Sb_Zr in a-Zr41Si11N48 (mean over sites) was studied in r2SCAN (remark: a learned potential made the glass), where its QTAIM charge of Sb equals 0.77 e, its Bader region volume of the Sb atom equals 22.7 Å³, its μ(Sb) equals 0 μ_B and its nearest-neighbor distance of Sb equals 2.12 Å.
Within r2SCAN, Sb_{Au} in AuAl2 (space group Fm-3m, No. 225) is found to have a q_Bader(Sb) of -2.18 e, a Sb magnetic moment of 0 μ_B, a defect relaxation volume of 12.4 Å³ and a shortest Sb-Al interatomic distance of 2.83 Å.